DFT results

TiZrHf$_2$S$_8$ [Pm, no. 6], two-dimensional crystal, 1 layer / vdW-DF2 / calculated electronic band gap: 0.7 eV
lithium iodide [Fm$\bar{3}$m, no. 225], (110) surface, 6.3 Å film / HSE06 / calculated electronic band gap: 4.1 eV [lab value: bulk LiI (rock salt, Fm-3m): band gap = 6.1 eV (mostly low-temperature values)]
AlMg$_3$Sr$_4$ [P4/mmm, no. 123], (110) surface, 8.6 Å film / r²SCAN+rVV10 / calculated electronic band gap: 0.0 eV
vanadium(IV) selenide [Cmce, no. 64], two-dimensional crystal, 4 layers / r²SCAN+D3(BJ) / calculated electronic band gap: 0.2 eV